DFT results

Within rev-vdW-DF2 on r²SCAN+rVV10 geometries, the reaction Si-N + H2S → Si-SH + H-N of one molecule with one Si-N bond in hydrogenated amorphous silicon carbon nitride (SiCN:H) with 39 at.% H (model composition Si36N22C28H54) (one representative 1.75 Å bond, attacked Si coordinated by 1 N and 3 C, leaving N by 3 Si at 119° and 143° to that bond) (remark: barely checked against measurements; the glass is a bond-switching model; probably about 0.2 eV too low, to judge by coupled cluster on molecules) is found to have an energy of the transition state with respect to the separated reactants (free molecule and glass) of 1.94 eV and an activation energy relative to the molecule's lowest-energy state next to the bond of 2.13 eV. the reaction dmap* → CH3N(CH3)CH2C(CH3)O* + H* on Ni(111) (dmap: 1-dimethylamino-2-propoxide) was studied in RPBE//rev-vdW-DF2 (remark: not checked against measurements), where its surface reaction energy ΔE, each adsorbate in its own cell equals 0.39 eV. wurtzite Zn0.67Mg0.33O with gallium substituted on 12.5% of cation sites and a compensating cation-vacancy concentration of 6.25% of cation sites (cell and ions relaxed to zero stress, one Zn23Mg16Ga6O48 SQS cell, single ferroelectric domain) was studied in LDA (remark: not checked against measurements), where its elastic constant C11 equals 190 GPa, its elastic constant C12 equals 111 GPa, its elastic constant C13 equals 99 GPa, its elastic constant C33 equals 141 GPa and its elastic constant C44 equals 40 GPa. the gas-phase reaction Co(EtCp)2 → Co + [CH3][CH2][C]1[CH][CH][CH][CH]1[CH]1[CH][CH][CH][C]1[CH2][CH3] was studied in transition-state theory on r²SCAN-D4//PBE0-D3(BJ) with Lindemann falloff (remark: the same calculation in ωB97M-V missed its lab check on main-group rates; the saddle lies below the separated products; a ground state's spin is unsure; a bond opens before this saddle, over an unknown barrier; the products need a change of spin), where its log10(k_max / s⁻¹) at 300 °C in 100 Pa N2, with k_max an upper bound on the rate constant equals -26.2. the polar dissociation of an isolated Sn(GeH3)Cl3 molecule to SnCl3⁻ and GeH3⁺ by electron impact was studied in ωB97M-V//ωB97X-D3(BJ) (remark: not checked against measurements), where its 0 K thermochemical limit for the reaction equals 6.43 eV. The reaction 1/2 F2(g) → F(surface) on InP(110) + 1.4 F/nm² (adsorbed on the bare surface) (lateral cell area of 1.47 nm²) was studied in r²SCAN+rVV10 (remark: this method missed its lab check on metals), where its average reaction energy from zero to this coverage equals -3.12 eV. the gas-phase dissociative ionization e⁻ + AlCl(OMe) → Al(OMe) + Cl⁺ + 2 e⁻ was studied in CCSD(T)//ωB97X-D3(BJ) (remark: not checked against measurements), where its 0 K thermochemical limit for the reaction equals 15.83 eV. N/Ti-terminated TiN(100) with adsorbed Ti(NH2)F4 was studied in rev-vdW-DF2 (remark: this method missed its lab check), where its formation energy ΔE_f with respect to solid titanium and gaseous HF, NH3 and H2 equals -9.56 eV. The reaction Ru(EtCp)2 → C14H17Ru* + H* (by C-H scission; Ru(EtCp)2 = bis(ethylcyclopentadienyl)ruthenium) at a full inhibitor layer of thiophene (bound by thiophene → C4H4S*; 2.5 per nm²) on bare Ru(0001) (1.57 nm² cell, gas at 10 Pa) was studied in transition-state theory on rev-vdW-DF2//r²SCAN+rVV10 (remark: not checked against measurements; assumes that the H is carried off; with estimated vibrations), where its lg(r_net / s⁻¹) per site, competing pathways excluded, T = 150 °C equals -0.9, its lg(r_net / s⁻¹) per site, competing pathways excluded, T = 250 °C equals -1.1 and its lg(r_net / s⁻¹) per site, competing pathways excluded, T = 350 °C equals -1.2. The reaction HfI* + F* + SiI4(g) → HfI2* + SiFI3(g) at a top Hf atom (originally bonded to 5 F and 1 O) on amorphous HfO2 (6.7 F nm⁻²) (lateral cell area of 1.19 nm²) was studied in rev-vdW-DF2//r²SCAN+rVV10 (remark: not checked against measurements; a state may be metastable; one patch of a glass that a learned potential made; the surface is metastable, as it has a lower form), where its reaction energy of the ligand's uptake equals -0.04 eV. the gas-phase reaction Si(OCH3)3(CH2CH2CH3) + Si(OH)2(OSiH3)2 → Si(OCH3)2(CH2CH2CH3)(OSi(OH)(OSiH3)2) + CH3OH (second reactant: a molecular model of a geminal silanol; surface modeled: silica) was studied in ωB97X-D3(BJ), where its Δ_rS(298 K, 1 bar) equals -53.4 J/(mol K) and its zero-point energy correction to the reaction enthalpy equals 3.2 kJ mol⁻¹. Within B2GP-PLYP-D3(BJ)//ωB97X-D3(BJ), the gas-phase reaction e + TiCl3I → TiCl3 + I⁺ + 2e (remark: not checked against measurements; includes a large, rough spin-orbit shift) is found to have a 0 K thermochemical limit for the reaction of 12.98 eV.